When the reaction O-[C3H9Si]* + Hf(NMe2)4 → O-Hf(NMe2)3* + [C3H9Si]NMe2 (Hf(NMe2)4 = tetrakis(dimethylamido)hafnium) at a full inhibitor layer of (dimethylamino)trimethylsilane (bound by SiMe3(NMe2) → SiC3H9* + C2H6N*; 1.1 per nm²) on Mo(110) + (2×1)-O(3-fold hollow) at θ = 1/2 (1.82 nm² cell, gas at 10 Pa) is calculated with transition-state theory on rev-vdW-DF2//r2SCAN+rVV10 (remark: not checked against measurements; from a constrained structure, not a true saddle; the top is only an upper limit; the top may be a constrained point on the way into the layer; with estimated vibrations), the base-10 logarithm of the unimolecular rate constant from the adsorbed state in s⁻¹ at 250 °C is -14.0.
We ran transition-state theory on HSE06-D3(BJ)//r2SCAN+rVV10 on the reaction SiH3Cl → SiH3* + Cl* (with one of the surface's OH pulled off it and onto the Si in the product's settled form, so that the unit has no bond to the surface) on amorphous Al2O3 with 7.2 OH per nm² (1.11 nm² cell, gas at 10 Pa) (remark: r2SCAN+rVV10 missed its lab check on sticking probabilities; a lower path may exist; includes a surface proton's move; one patch of a glass that a learned potential made; the slab has a lower form; with estimated vibrations) and found that its base-10 logarithm of the unimolecular rate constant from the adsorbed state in s⁻¹ at 250 °C is 0.1.
When the reaction MoO2Cl2 → MoO2Cl* + Cl* at a full inhibitor layer of methanesulfonic acid (bound by MeSO3H → CH3SO3* + ½ H2; 5.6 per nm²) on bare TiN(100) (1.78 nm² cell, gas at 10 Pa) is calculated with transition-state theory on rev-vdW-DF2//r2SCAN+rVV10 (remark: not checked against measurements; from a constrained structure, not a true saddle; its electronic state is in doubt; with estimated vibrations), the base-10 logarithm of the unimolecular rate constant from the adsorbed state in s⁻¹ at 400 °C is -27.1.
We ran transition-state theory on rev-vdW-DF2//r2SCAN+rVV10 on the reaction Hf(MeCp)2Me2 → Hf(MeCp)2Me* + Me* (Hf(MeCp)2Me2 = dimethylbis(methylcyclopentadienyl)hafnium) at a full inhibitor layer of butanethiol (bound by BuSH → C4H9S* + ½ H2; 6.1 per nm²), less one molecule per cell, on bare Cu(111) surface (1.48 nm² cell, gas at 10 Pa) (remark: not checked against measurements; a higher saddle may lie on the way; a surface atom is drawn up, over an unknown barrier; from a constrained structure, not a true saddle; its electronic state is in doubt; the inhibitors move aside, over an unknown barrier; with estimated vibrations) and found that its base-10 logarithm of the unimolecular rate constant from the adsorbed state in s⁻¹ at 250 °C is -18.7.
We ran transition-state theory on optB88-vdW//r2SCAN+rVV10 on the reaction [C4H11O3Si]H* + HfCl4 → [C4H11O3Si]HfCl3* + HCl at a full inhibitor layer of butyltrihydroxysilane (bound by Si(nBu)(OH)3 → SiC4H11O3* + ½ H2; 5.1 per nm²) on bare Ru(0001) surface (1.57 nm² cell, gas at 10 Pa) (remark: not checked against measurements; with estimated vibrations) and found that its base-10 logarithm of the unimolecular rate constant from the adsorbed state in s⁻¹ at 250 °C is -0.1.
When the reaction Ru(C6H6)(chd) → Ru(C6H6)* + chd (Ru(C6H6)(chd) = (benzene)(1,3-cyclohexadiene)ruthenium) on OH-terminated amorphous TiO2 (4.1 OH nm⁻²) (1.46 nm² cell, gas at 10 Pa) is calculated with transition-state theory on optB88-vdW//r2SCAN+rVV10 (remark: r2SCAN+rVV10 missed its lab check on sticking probabilities; a higher saddle may lie on the way; a lower path may exist; an upper limit; its electronic state is in doubt; one patch of a glass that a learned potential made), the base-10 logarithm of the unimolecular rate constant from the adsorbed state in s⁻¹ at 250 °C is 2.8.
When the reaction O-[C3H9Si]* + Y(MeCp)3 → O-Y(MeCp)2* + [C3H9Si]MeCp (Y(MeCp)3 = tris(methylcyclopentadienyl)yttrium) at a full inhibitor layer of (dimethylamino)trimethylsilane (bound by SiMe3(NMe2) + H* → SiC3H9* + C2H7N; 2.5 per nm²), less one molecule per cell, on OH-terminated amorphous HfO2 (6.7 OH nm⁻²) (1.19 nm² cell, gas at 10 Pa) is calculated with transition-state theory on optB88-vdW//r2SCAN+rVV10 (remark: not checked against measurements; a higher saddle may lie on the way; a spectator ligand has slipped on or left its metal; one patch of a glass that a learned potential made; with estimated vibrations), the base-10 logarithm of the unimolecular rate constant from the adsorbed state in s⁻¹ at 250 °C is -22.0.
When the reaction O-[C3H9Si]* + Ir(MeCp)(chd) → O-Ir(chd)* + [C3H9Si]MeCp (Ir(MeCp)(chd) = (1,3-cyclohexadiene)(methylcyclopentadienyl)iridium) at a full inhibitor layer of (dimethylamino)trimethylsilane (bound by SiMe3(NMe2) + H* → SiC3H9* + C2H7N; 0.7 per nm²) on methylated amorphous SiO2 (a model of SiOCH), with 2.8 Si-CH3 and 1.4 OH per nm² (1.45 nm² cell, gas at 10 Pa) is calculated with transition-state theory on ωB97M-V//r2SCAN+rVV10 (remark: not checked against measurements; a higher saddle may lie on the way; one patch of a glass that a learned potential made; the slab may have a lower form; with estimated vibrations), the base-10 logarithm of the unimolecular rate constant from the adsorbed state in s⁻¹ at 250 °C is -20.3.
We ran transition-state theory on rev-vdW-DF2//r2SCAN+rVV10 on the reaction Mo(C6H6)2 → Mo(C6H6)* + C6H6* at a full inhibitor layer of butanethiol (bound by BuSH → C4H9S* + ½ H2; 6.1 per nm²), less one molecule per cell, on bare W(110) surface (1.48 nm² cell, gas at 10 Pa) (remark: not checked against measurements; from a constrained structure, not a true saddle; the inhibitors move aside, over an unknown barrier; the reference layer relaxed to a lower form; the top may be a constrained point on the way into the layer; with estimated vibrations) and found that its base-10 logarithm of the unimolecular rate constant from the adsorbed state in s⁻¹ at 250 °C is -37.9.
We ran transition-state theory on optB88-vdW//r2SCAN+rVV10 on the reaction MoH2(C5H5)* + H2 → MoH3* + CpH on amorphous Si3N4 with 4.3 NH2 and 4.3 NH per nm², carrying the product of N-H* + MoCp2H2 → N-MoH2(C5H5)* + CpH (1.16 nm² cell, gas at 10 Pa) (remark: not checked against measurements; a lower path may exist; includes a rearrangement of the surface; its edge-sharing tetrahedra may be unusually reactive; one patch of a glass that a learned potential made; the slab has a lower form; with estimated vibrations) and found that its base-10 logarithm of the unimolecular rate constant from the adsorbed state in s⁻¹ at 250 °C is 7.8.
We ran transition-state theory on HSE06-D3(BJ)//r2SCAN+rVV10 on the reaction [C6H5N]H* + Ru(EtCp)2 → [C6H5N]Ru(EtCp)* + EtCpH (Ru(EtCp)2 = bis(ethylcyclopentadienyl)ruthenium) at a full inhibitor layer of aniline (bound by aniline + OH* → C6H6N* + H2O; 4.9 per nm²), less one molecule per cell, on hydroxylated wurtzite ZnO(0001) (5.6 bridging OH/nm²) (1.44 nm² cell, gas at 10 Pa) (remark: not checked against measurements; from a constrained structure, not a true saddle; the polar slab has an unscreened field; with estimated vibrations) and found that its base-10 logarithm of the unimolecular rate constant from the adsorbed state in s⁻¹ at 250 °C is -53.8.
When the reaction [C4H9O3P]H* + MoCl5 → [C4H9O3P]MoCl4* + HCl at a full inhibitor layer of butylphosphonic acid (bound by BuPO3H2 → PC4H10O3* + ½ H2; 5.4 per nm²) on bare Co(0001) surface (1.47 nm² cell, gas at 10 Pa) is calculated with transition-state theory on rev-vdW-DF2//r2SCAN+rVV10 (remark: not checked against measurements; from a constrained structure, not a true saddle; the adsorbed precursor is ionized, so this holds only at about one per cell; with estimated vibrations), the base-10 logarithm of the unimolecular rate constant from the adsorbed state in s⁻¹ at 400 °C is -27.3.
We ran transition-state theory on rev-vdW-DF2//r2SCAN+rVV10 on the reaction O-H* + Ru(tmm)(CO)3 → O-Ru(CO)3(tmm·H)* (Ru(tmm)(CO)3 = tricarbonyl(trimethylenemethane)ruthenium) at a full inhibitor layer of 3-hexyne (bound by hexyne + H* → C6H11*; 2.8 per nm²), less one molecule per cell, on native cobalt oxide, modelled as wurtzite CoO(0001) with 5.7 bridging OH/nm² (1.40 nm² cell, gas at 10 Pa) (remark: not checked against measurements; this method nearly closes the oxide's gap; with estimated vibrations) and found that its base-10 logarithm of the unimolecular rate constant from the adsorbed state in s⁻¹ at 250 °C is 1.0.
When the reaction Mo(CO)6 → MoC6O6(NH2)* (in which the surface's Si-N bond parts, with what it took from the surface in brackets) on Si(100)-(2×1), with one NH2 and one H on each dimer, and every NH2 on the same side of the row (1.18 nm² cell, gas at 10 Pa) is calculated with transition-state theory on HSE06-D3(BJ)//r2SCAN+rVV10 (remark: r2SCAN+rVV10 missed its lab check on sticking probabilities; with estimated vibrations), the base-10 logarithm of the unimolecular rate constant from the adsorbed state in s⁻¹ at 250 °C is -0.5.
When the reaction O-H* + MoO2Cl2 → O-MoOCl2(OH)* on hexagonal-phase La2O3(0001) hydroxylated to 10.0 OH groups/nm² (1.20 nm² cell, gas at 10 Pa) is calculated with transition-state theory on optB88-vdW//r2SCAN+rVV10 (remark: r2SCAN+rVV10 missed its lab check on sticking probabilities; a higher saddle may lie on the way; includes a surface proton's move; other bonds change too; the saddle may be that of another motion; the slab has a lower form; the surface has many forms, and lower ones may exist; with estimated vibrations), the base-10 logarithm of the unimolecular rate constant from the adsorbed state in s⁻¹ at 250 °C is 4.7.
When the reaction Ru(tmm)(CO)3 → Ru(tmm)(CO)2* + CO (Ru(tmm)(CO)3 = tricarbonyl(trimethylenemethane)ruthenium) at a full inhibitor layer of ethanol (bound by EtOH + OH* → C2H5O* + H2O; 4.5 per nm²) on hydroxylated monoclinic ZrO2(-111), with 4.5 bridging OH per nm² (1.33 nm² cell, gas at 10 Pa) is calculated with transition-state theory on HSE06-D3(BJ)//r2SCAN+rVV10 (remark: not checked against measurements; a higher saddle may lie on the way; from a constrained structure, not a true saddle; the constraint may raise the top; with estimated vibrations), the base-10 logarithm of the unimolecular rate constant from the adsorbed state in s⁻¹ at 250 °C is -19.7.
We ran transition-state theory on optB88-vdW//r2SCAN+rVV10 on the reaction [C6H5N]H* + Hf(NMe2)4 → [C6H5N]Hf(NMe2)3* + HNMe2 (Hf(NMe2)4 = tetrakis(dimethylamido)hafnium) at a full inhibitor layer of aniline (bound by aniline → C6H6N* + ½ H2; 3.9 per nm²) on bare cubic TaN(100), distorted (1.54 nm² cell, gas at 10 Pa) (remark: not checked against measurements; from a constrained structure, not a true saddle; its electronic state is in doubt; the ideal slab's distortion is peculiar to this cell; with estimated vibrations) and found that its base-10 logarithm of the unimolecular rate constant from the adsorbed state in s⁻¹ at 250 °C is -36.9.
When the reaction HfCp(OMe)3 → Hf(OMe)3* + C5H5* (HfCp(OMe)3 = (cyclopentadienyl)trimethoxohafnium) on disordered RuO2 layer on Ru(0001), with 3.8 OH per nm² (a model of ruthenium's native oxide) (1.57 nm² cell, gas at 10 Pa) is calculated with transition-state theory on optB88-vdW//r2SCAN+rVV10 (remark: r2SCAN+rVV10 missed its lab check on sticking probabilities; a lower path may exist; includes a change of the surface's moments; includes a rearrangement of the surface; its electronic state is in doubt; one patch of a glass that a learned potential made; with estimated vibrations), the base-10 logarithm of the unimolecular rate constant from the adsorbed state in s⁻¹ at 250 °C is -2.4.